Calculated properties

With MACE-MPA-0 (machine-learned potential), we obtain for tetragonal SrCaLa₂Pt in P4/mmm a GH of 12.96 GPa, a VRH Young's modulus of 34.30 GPa, a single-crystal elastic constant C11 of 64.32 GPa, a single-crystal elastic constant C12 of 32.65 GPa, a single-crystal elastic constant C13 of 19.40 GPa and a single-crystal elastic constant C33 of 37.28 GPa.
Calculations on rhombohedral cesium trifluoride (CsF₃) in R-3m with PBEsol yield a GH of 8.57 GPa, a VRH Young's modulus of 22.68 GPa, a single-crystal elastic constant C11 of 36.65 GPa, a single-crystal elastic constant C12 of 15.14 GPa and a single-crystal elastic constant C13 of 6.90 GPa.
With PBEsol, we obtain for Mg2BeHgZn2TeS5 in P1 a GH of 25.35 GPa, a VRH Young's modulus of 67.14 GPa, a largest normal-mode wavenumber at the simulation cell's Brillouin-zone center of 511.7 cm⁻¹, an energy relative to the composition-weighted average of Mg₂BeHgZn₂Te₆ and Mg₂BeHgZn₂S₆ in their C2 forms of 10.07 meV per atom, a VRH Poisson's ratio of 0.324 and a polycrystalline longitudinal elastic wave velocity vl of 4.734 km s⁻¹.
With PET-OMAD-S (machine-learned potential), we obtain for monoclinic BeMgCd₂Te₄ in Cm a GH of 15.66 GPa, a VRH Young's modulus of 41.77 GPa, a largest normal-mode wavenumber at the simulation cell's Brillouin-zone center of 433.9 cm⁻¹, an energy relative to the composition-weighted average of BeCd₃Te₄ and BeMg₃Te₄ in their Cm forms of 2.893 meV per atom, a VRH Poisson's ratio of 0.333 and a polycrystalline longitudinal elastic wave velocity vl of 3.471 km s⁻¹.